Simulation summary

N at the Σ7 (0001) twist grain boundary in hcp Ru (0.75 solute atoms per nm²) was studied in RPBE (remark: the same calculation in r2SCAN missed its lab check), where its E_seg at the most stable site (reference: most stable site in bulk Ru, negative = bound) equals -1.38 eV.